DFT results

At the DFT (r2SCAN) level, an In atom (bonded to 5 O; 3.16 Å from the defect) at interstitial H (charge -1; as a hydroxyl; nearest metals Zn at 2.6 Å, In at 2.6 Å, Zn at 3.0 Å, In at 3.0 Å and In at 3.2 Å) in amorphous In-Ga-Zn oxide (In:Ga:Zn = 5:1:3) (remark: not checked against measurements; a learned potential made the glass; it may ionize in a larger cell; metals trap two of the electrons, and in HSE06 such forms are almost never as stable as charge +1; includes a lasting rearrangement of the glass; without the cell's charged background, about 0.2 eV higher per unit of positive charge; with the core hole its sign may differ) shows an initial-state In 1s binding energy relative to the average for indium in the defect-free film of -0.33 eV and an In 1s binding energy shift in the initial-state approximation, relative to the same atom without the defect of 0.04 eV.